{"compound": "(1 0 0) Pd2Zn5 surface", "space_group": "#127", "system": "film 8.7 angstroms in thickness", "method": "MACE-MPA-0 (machine-learned potential)", "surface formation energy [J/m^2]": 1.02}
{"compound": "(1 0 0) FrAgF5 surface", "space_group": "#12", "system": "film 13.3 angstroms in thickness", "method": "PET-MAD-S 1.6 (machine-learned potential)", "surface formation energy [J/m^2]": 0.16}
{"compound": "(1 0 0) LaCu2InGe surface", "space_group": "#129", "system": "film 6.4 angstroms in thickness", "method": "PET-OMAD-S (machine-learned potential)", "surface formation energy [J/m^2]": 1.10}
{"compound": "(11-20) YPd2ZnGa2 surface", "space_group": "#164", "system": "film 8.5 angstroms in thickness", "method": "rev-vdW-DF2", "remark": "doubtful: it includes the strain energy of another functional's geometry", "surface formation energy [J/m^2]": 1.38}
{"compound": "(11-20) TiZnGa surface", "space_group": "#194", "system": "film 4.2 angstroms in thickness", "method": "DFT (PBEsol)", "surface formation energy [J/m^2]": 1.51}
{"compound": "Ti2Ag5", "space_group": "I4/mmm", "system": "(110) surface, 6.1 Å film", "method": "HSE06 hybrid DFT", "remark": "doubtful: it includes the strain energy of another functional's geometry", "surface formation energy [J/m^2]": 1.42}
{"compound": "Pt2Cu", "space_group": "I4/mmm", "system": "(001) surface, 22.3 Å film", "method": "HSE06 hybrid DFT", "remark": "doubtful: it includes the strain energy of another functional's geometry", "surface formation energy [J/m^2]": 1.97}
{"compound": "Rh2O3 (rhodium(III) oxide)", "space_group": "#60", "system": "(1 0 0) facet, film 14.5 angstroms in thickness", "method": "HSE06 hybrid DFT", "surface formation energy [J/m^2]": 1.42}
{"compound": "(0 0 1) Sc5CN4 surface", "space_group": "#87", "system": "film 4.5 angstroms in thickness", "method": "PET-OMAD-S (machine-learned potential)", "surface formation energy [J/m^2]": 1.38}
{"compound": "(0 0 1) Y2OS2 surface", "space_group": "#14", "system": "film 13.4 angstroms in thickness", "method": "DFT-LDA", "remark": "doubtful: it includes the strain energy of another functional's geometry", "surface formation energy [J/m^2]": 1.06}
{"compound": "(1 1 0) W2MoCo3 surface", "space_group": "#25", "system": "film 4.3 angstroms in thickness", "method": "r2SCAN meta-GGA", "surface formation energy [J/m^2]": 2.57}
{"compound": "(1 1 0) ordered Hf0.2Ti0.8C surface", "space_group": "#87", "system": "film 9.8 angstroms in thickness", "method": "r2SCAN meta-GGA", "surface formation energy [J/m^2]": 2.69}
{"compound": "(10-10) V2ZnN surface", "space_group": "#194", "system": "film 7.4 angstroms in thickness", "method": "r2SCAN+rVV10", "surface formation energy [J/m^2]": 2.88}
{"compound": "(1 0 0) Rb4IrO4 surface", "space_group": "#87", "system": "film 8.2 angstroms in thickness", "method": "DFT (PBEsol)", "remark": "not the ground state", "surface formation energy [J/m^2]": 0.44}
{"compound": "(1 1 0) IrGe2 surface", "space_group": "#225", "system": "film 8.4 angstroms in thickness", "method": "HSE06 hybrid DFT", "remark": "doubtful: it includes the strain energy of another functional's geometry", "surface formation energy [J/m^2]": 1.18}
{"compound": "(1 0 0) Pd3Se surface", "space_group": "#63", "system": "film 11.5 angstroms in thickness", "method": "HISS", "remark": "doubtful: it includes the strain energy of another functional's geometry", "surface formation energy [J/m^2]": 1.23}
{"compound": "(10-10) Sc4RhPt2Zn surface", "space_group": "#166", "system": "film 5.3 angstroms in thickness", "method": "DFT (PBEsol)", "surface formation energy [J/m^2]": 1.60}
{"compound": "(0 0 1) Ta6Cr5Mn surface", "space_group": "#71", "system": "film 19.4 angstroms in thickness", "method": "r2SCAN meta-GGA", "surface formation energy [J/m^2]": 3.10}
{"compound": "Mn2Co4Ga2C", "space_group": "I4/mmm", "system": "(101) surface, 16.8 Å film", "method": "HSE06 hybrid DFT", "remark": "doubtful: it includes the strain energy of another functional's geometry", "surface formation energy [J/m^2]": 1.27}
{"compound": "(1 0 1) CaTaIr surface", "space_group": "#129", "system": "film 7.5 angstroms in thickness", "method": "vdW-DF-C09", "remark": "doubtful: it includes the strain energy of another functional's geometry", "surface formation energy [J/m^2]": 1.91}
{"compound": "CuAl2AsSe2", "space_group": "I-4m2", "system": "(100) surface, 5.9 Å film", "method": "vdW-DF2", "remark": "doubtful: it includes the strain energy of another functional's geometry", "surface formation energy [J/m^2]": 0.63}
{"compound": "(0 0 1) IrAsTe surface", "space_group": "#14", "system": "film 6.2 angstroms in thickness", "method": "TM", "remark": "doubtful: it includes the strain energy of another functional's geometry", "surface formation energy [J/m^2]": 1.04}
{"compound": "CaScZnGa", "space_group": "F-43m", "system": "(110) surface, 9.7 Å film", "method": "r2SCAN+SOC", "remark": "doubtful: it includes the strain energy of another functional's geometry", "surface formation energy [J/m^2]": 0.96}
{"compound": "PdAuIn2", "space_group": "P4/mmm", "system": "(110) surface, 7.0 Å film", "method": "HSE06 hybrid DFT", "remark": "doubtful: it includes the strain energy of another functional's geometry", "surface formation energy [J/m^2]": 0.60}
{"compound": "(11-20) wurtzite aluminum arsenide surface", "system": "film 14.0 angstroms in thickness", "method": "PET-OMAD-S (machine-learned potential)", "surface formation energy [J/m^2]": 0.72}
{"compound": "BaZnO2 (barium zincate)", "space_group": "#62", "system": "(1 0 0) facet, film 11.9 angstroms in thickness", "method": "r2SCAN+SOC", "remark": "doubtful: it includes the strain energy of another functional's geometry", "surface formation energy [J/m^2]": 1.04}
{"compound": "(11-20) ordered In0.25Al0.75P0.25As0.75 surface", "space_group": "#160", "system": "film 6.1 angstroms in thickness", "method": "DFT (PBEsol)", "surface formation energy [J/m^2]": 0.82}
{"compound": "(11-20) ordered PdIn0.5Ga0.5 surface", "space_group": "#194", "system": "film 8.3 angstroms in thickness", "method": "optPBE-vdW", "remark": "doubtful: it includes the strain energy of another functional's geometry", "surface formation energy [J/m^2]": 1.14}
{"compound": "(1 1 0) ZrNb3C2N2 surface", "space_group": "#123", "system": "film 4.5 angstroms in thickness", "method": "PET-OMat-S (machine-learned potential)", "surface formation energy [J/m^2]": 1.18}
{"compound": "(11-20) Sc2SbSe surface", "space_group": "#187", "system": "film 9.8 angstroms in thickness", "method": "DFT (PBEsol)", "surface formation energy [J/m^2]": 1.02}
{"compound": "(10-11) Mg8LaSb6 surface", "space_group": "#148", "system": "film 13.3 angstroms in thickness", "method": "WC", "remark": "doubtful: it includes the strain energy of another functional's geometry", "surface formation energy [J/m^2]": 0.69}
{"compound": "(0 0 1) TiVSi4 surface", "space_group": "#12", "system": "film 7.1 angstroms in thickness", "method": "r2SCAN meta-GGA", "surface formation energy [J/m^2]": 1.44}